Simulation summary

At the HSE level, ordered Ga₀.₇₅Al₀.₂₅As₀.₅Sb₀.₅ in Pmm2 (+1.6% biaxial strain in the (100) plane) shows a frequency of the lowest Γ-point optical mode (negative values denote imaginary frequencies) of 55.66 cm-1.

According to HISS, CaHfPt₂Sn in I-4m2 has a frequency of the lowest Γ-point optical mode (negative values denote imaginary frequencies) of 82.43 cm-1.

According to BEEF-vdW, LiHfIrGe in F-43m (+4.5% shear strain between [001] and [110]) has a strain energy Es of 9.657 meV atom⁻¹ and a stress in shear of 4.461 GPa.

At the LDA level, Nb₂WTiSi₄ in Pmm2 (remark: doubtful: it includes the strain energy of another functional's geometry) shows a ΔHf of -0.36 eV atom⁻¹.

At the SCC-DFTB (tight binding) level, cubic diamond (C) (+1.2% biaxial strain in the (110) plane) shows a strain energy Es of 6.983 meV atom⁻¹ and a half-trace of the in-plane stress tensor (compression negative) of 16.12 GPa.

At the PET-OMAD-S (machine-learned potential) level, SrPdCuGe₂ in I-4m2 (remark: without LO-TO splitting) shows a highest phonon wavenumber at q = 0 (without LO–TO splitting) of 214 cm-1.

According to LDA, spinel CaIn₂S₄ has a calculated VBM–CBM gap of 1.54 eV. Experiment gives CaIn2S4 (Fd-3m) an optical gap of 2.03 eV (powder, direct, hydrothermal microspheres, UV-Vis DRS Tauc plot).

According to GGA-PBEsol, InAsO₄ in I4₁/a has a shear modulus (VRH average) of 51.23 GPa, a Hill Young's modulus EH of 138.7 GPa, an elastic modulus C11 of 295.7 GPa, an elastic modulus C12 of 142.0 GPa and an elastic modulus C13 of 111.8 GPa.

According to r²SCAN+rVV10, PdNiSn in P4/nmm has a near-Fermi-level density of states (DOS, window half-width ≈ 0.2 eV) of 0.250 states/eV per atom.

According to PBEsol+SOC, Mn2FePb in P4/mmm has a near-Fermi-level density of states (DOS, window half-width ≈ 0.2 eV) of 0.824 states/eV per atom, a highest spin moment of any atom of 2.872 μ_B and a maximum on-site orbital magnetic moment (absolute value) of 0.058 μ_B.

At the HSE level, Si5C in P-6m2 shows a near-Fermi-level density of states (DOS, window half-width ≈ 0.4 eV) of 0.062 states/eV per atom.

At the HSE level, SrBi2S6 in P-31m (-1% uniaxial strain along [1-100]) shows a mean atomic volume of 27.9 A^3/atom.